Computed values

ordered PdGe0.5Si0.5 in Fm-3m was studied in DFT-PBEsol, where its density of states within about 0.2 eV of the Fermi level equals 0.398 states/eV per atom, its mean Fermi velocity equals 8.354 10⁵ m/s, its shear modulus (Hill average) equals 25.06 GPa, its Young's modulus (Hill average) equals 71.42 GPa, its elastic constant C11 equals 183.7 GPa and its elastic constant C12 equals 146.3 GPa. MnIrCoGe in F-43m (at 9 GPa) was studied in DFT-PBEsol, where its density of states within about 0.2 eV of the Fermi level equals 0.264 states/eV per atom, its mean Fermi velocity equals 5.731 10⁵ m/s, its spin polarisation near the Fermi level equals 93.93 % and its largest spin moment on one atom equals 3.251 μB.